{"compound": "K3AlBi2", "space_group": "Ibam, orthorhombic", "method": "r2SCAN+rVV10", "centroid of the occupied Bi 6p PDOS (E_VBM = 0) [eV]": -1.22}
{"compound": "Co5Pt", "space_group": "Amm2", "method": "r²SCAN", "Co 3d PDOS at EF (states/eV/Co atom)": 0.77, "Pt 5d PDOS at EF (states/eV/Pt atom)": 0.31}
{"compound": "HfNiSb", "space_group": "P-6m2, hexagonal", "method": "r²SCAN", "minimum Ni–Sb interatomic distance [Å]": 2.39, "minimum Hf–Ni interatomic distance [Å]": 3.02}
{"compound": "inverse spinel magnesium gallate", "space_group": "Imma, orthorhombic", "method": "r²SCAN", "electron density-of-states effective mass [m0]": 0.29, "electron effective density of states (Nc) at room temperature [cm^-3]": 3.8e+18, "energy difference between the first and second conduction bands [eV]": 2.60, "effective mass of holes [m0]": 1.8, "m*_DOS,h [m0]": 4.8, "300 K effective density of valence-band states NV [cm^-3]": 2.6e+20}
{"compound": "tundrite-(Ce) (Na2Ce2TiSiO6(CO3)2)", "method": "r2SCAN+U", "electron density-of-states effective mass [m0]": 7.7, "electron effective density of states (Nc) at room temperature [cm^-3]": 5.4e+20, "spacing of the two lowest conduction bands in the spin channel of the CBM [eV]": 0.01, "energy offset to the CBM of the other spin channel [eV]": 0.02, "m*_DOS,h [m0]": 25, "300 K effective density of valence-band states NV [cm^-3]": 3.2e+21}
{"compound": "La3RhAg", "space_group": "Cmcm, orthorhombic", "method": "r²SCAN", "mean Bader atomic volume of lanthanum [Å^3]": 27.2, "mean Bader atomic volume of rhodium [Å^3]": 30.6, "mean Bader atomic volume of silver [Å^3]": 34.1}
{"compound": "ThCr2Si2-type SrRh2As2", "method": "r²SCAN", "ε″ (interband, 0.5 eV)": 46, "ε″ (interband, 0.75 eV)": 25, "ε″ (interband, 1 eV)": 18, "ε″ (interband, 1.25 eV)": 13, "ε″ (interband, 1.5 eV)": 12, "ε″ (interband, 2 eV)": 12}
{"compound": "SrCaSb2As2", "space_group": "Pm, monoclinic", "method": "r2SCAN+rVV10", "plasma frequency ωp [eV]": 3.00, "square root of the mean-square Fermi velocity [×10⁵ m/s]": 5.80, "ρλ [×10⁻¹⁶ Ω m²]": 34.4, "minimum plasma energy ħω_p [eV]": 1.35, "largest principal plasma frequency [eV]": 4.09, "resistivity × MFP along the best axis [×10⁻¹⁶ Ω m²]": 20.9}
{"compound": "Hf4N3", "space_group": "C2/m, monoclinic", "method": "r²SCAN", "reflectivity (450 nm) [%]": 40, "reflectivity (550 nm) [%]": 47, "reflectivity (633 nm) [%]": 49, "reflectivity (650 nm) [%]": 49}
{"compound": "MgCdS2", "space_group": "P1, triclinic", "method": "r2SCAN shifted to the HSE06 gap", "RI (long-wavelength limit)": 2.19, "clamped-ion dielectric permittivity ε(∞)": 4.80, "n at 589 nm": 2.29, "Δn (long-wavelength limit)": 0.030, "589 nm birefringence": 0.033, "Abbe no.": 14}
{"compound": "HfCo2Al5", "space_group": "I4/mmm, tetragonal", "method": "r²SCAN", "shear elastic modulus [GPa]": 101, "Young modulus [GPa]": 242, "Poisson's ratio": 0.20, "D_calc [g/cm^3]": 6.33, "modulus of hydrostatic compression [GPa]": 137, "elastic anisotropy (universal index)": 0.19}
{"compound": "CaY3Bi4", "space_group": "P2/c", "method": "r2SCAN+rVV10", "avg. Bader charge (Ca) [e]": 1.39, "avg. Bader charge (Y) [e]": 1.70, "avg. Bader charge (Bi) [e]": -1.62}
{"compound": "AuPa(PO4)2", "space_group": "C2/m, monoclinic", "method": "r2SCAN shifted to the HSE06 gap", "n (E ∥ b, λ = 589 nm)": 1.73, "refractive index at 589 nm in a direction 32° from the a axis": 1.74, "589 nm refractive index for polarization 48° off the c-axis": 1.78}
{"compound": "Rh2MoIn", "space_group": "P4/mmm", "method": "r²SCAN", "L*": 82, "CIELAB a* (+ red, − green)": 1, "b*": 6, "C*ab": 6}
{"compound": "LuYS3", "space_group": "Cmcm", "method": "r2SCAN shifted to the HSE06 gap", "RI (long-wavelength limit)": 2.55, "clamped-ion dielectric permittivity ε(∞)": 6.52, "n at 589 nm": 2.73, "Δn (long-wavelength limit)": 0.088, "589 nm birefringence": 0.115, "E_onset (direct absorption, α = 1/μm) [eV]": 2.67}
{"compound": "C15H30O4", "space_group": "P1, triclinic", "method": "r2SCAN+rVV10", "B/G": 2.51, "longitudinal sound velocity [km s⁻¹]": 4.28, "vt [km s⁻¹]": 2.18, "average sound velocity [km s⁻¹]": 2.45, "Debye characteristic temperature [K]": 376, "minimal lattice thermal conductivity (k_min) [W/m·K]": 1.3}
{"compound": "ScRuCuAl", "space_group": "Pmmm, orthorhombic", "method": "r²SCAN", "mean imaginary part of the interband dielectric function from 800 to 2500 nm": 21}
{"compound": "RuIrTe4", "space_group": "P2/m, monoclinic", "method": "r²SCAN", "electric field gradient Vzz at Ru [×10²¹ V/m²]": -4.89, "EFG asymmetry parameter η at the Ru site": 0.81, "Ru quadrupolar coupling constant CQ (absolute value) [MHz]": 54.3, "position of the highest-frequency peak in the ruthenium NQR spectrum [MHz]": 14.8}
{"compound": "In2CrCl4", "space_group": "I4/mmm, tetragonal", "method": "HSE06", "largest sphere-integrated Cr moment magnitude [μB]": 3.47}
{"compound": "MgMn2WO6", "space_group": "P2_1/c, monoclinic", "method": "r2SCAN+U", "energy separation to the next valence band of the same spin [eV]": 0.03}
{"compound": "ZrCoP", "space_group": "P6_3/mmc, hexagonal", "method": "r²SCAN", "volume-normalized absorption cross section of a small nanosphere in water (400–700 nm) [μm²/μm³]": 17, "volume-normalized absorption cross section of a small nanosphere in water (700–1350 nm) [μm²/μm³]": 6.8}
{"compound": "Cu3Au4Ga2", "space_group": "C2/m, monoclinic", "method": "r²SCAN", "mean imaginary part of the interband dielectric function from 800 to 2500 nm": 27}
{"compound": "BiOsSe", "space_group": "P2_1/c, monoclinic", "method": "r²SCAN", "me*[010] [m0]": 0.31, "me* (12° from [10−1]) [m0]": 0.59, "me* (12° from [101]) [m0]": 2.0}
{"compound": "In4SnS7", "space_group": "Pc, monoclinic", "method": "r2SCAN+rVV10", "linear pressure coefficient of Eg [meV/GPa]": 59.7, "calculated hydrostatic deformation potential of the gap (dE_g/dlnV) [eV]": -1.54, "calculated direct-gap volume deformation potential aV [eV]": -2.33, "modulus of hydrostatic compression [GPa]": 25.8}